DFT results

Task: estimate the HSE06 result for I on O's site in amorphous Ta2O5 (mean over sites) (remark: this method missed its lab check; a learned potential made the glass; only 3 of 6 sites gave a value).
Answer: vertical transition level (-1 → 0) relative to the valence band maximum 3.42 eV and E_c − E_vert(-1→0) 1.51 eV

Q: What does r2SCAN+rVV10 give for a-Si59C41 (mass density 2.500 g cm⁻³) (remark: a learned potential made the glass)?
A: The pressure P is -8.4 GPa.